Computed values

Formula & Symmetry & System & Theory & Lowest zone-center optical phonon frequency (negative if imaginary) [cm-1] \\
\hline
rock-salt CaO & Fm-3m & +3% uniaxial strain along [110], other dimensions held & DFT-PBEsol & 237.9 \\